Computed values

[kinetic Monte Carlo on r2SCAN (VASP)] O_ads on Ti(0001) (O2 dose 1000 L, dosing temperature 250 K): oxygen coverage = 1 ML